Computed values

PBEsol predicts that PbGeCSi [P3m1] (-3.6% equibiaxial strain in (0001)) has an out-of-plane strain ε⊥ for the (0001) orientation of 1.651 %.